Calculated properties

r2SCAN+rVV10 gives defect chalcopyrite CdAl2Te4 in I-4 a compression modulus of 33 GPa.
r2SCAN gives Re2Be3B in P63/mmc a compression modulus of 284 GPa.
r2SCAN+rVV10 gives LaNCl in C2/m a compression modulus of 37 GPa.
r2SCAN+rVV10 gives TlCu2Br3 in Cc a compression modulus of 30 GPa.
PBE gives disodium peroxide (Na2O2) in Immm a compression modulus of 45 GPa.
r2SCAN+rVV10 predicts that CsKPt in P63/mmc has a compression modulus of 21 GPa.
PBE gives LiBO in Pnma a compression modulus of 154 GPa.
r2SCAN gives full-Heusler Rh2MnSn a compression modulus of 187 GPa.
r2SCAN+rVV10 gives Rb2PbCr2O8 in R-3m a compression modulus of 49 GPa.
PBE gives trigonal Na3InCl6 a compression modulus of 18 GPa.
PBE predicts that RuPS in P21/c has a compression modulus of 173 GPa.
r2SCAN predicts that VCrGeC in P63mc (no spin) has a compression modulus of 209 GPa.
r2SCAN+rVV10 gives α-dipotassium tetrabromozincate a compression modulus of 14 GPa.
r2SCAN predicts that Zr4NiIr in I422 has a compression modulus of 133 GPa.
r2SCAN gives orthorhombic beryllium silicon nitride in Pna21 a compression modulus of 236 GPa.
r2SCAN+rVV10 gives Cs3Zn4Sb5O18 in C2/m a compression modulus of 56 GPa.